DFT results

We ran PBE0-D3(BJ) on the gas-phase reaction Sr(OtBu)2 → Sr(OtBu) + OtBu and found that its Sr-O bond length to the leaving ligand in the reactant is 2.152 Å, its total Wiberg-Mayer bond order to the leaving ligand is 0.33, its relaxed bond stiffness (inverse compliance) of the bond being cleaved is 201 N/m, its net charge on the dissociating ligand in the undissociated reactant from Bader analysis is -0.82 e and its electronic dissociation energy to frozen fragments is 378 kJ/mol.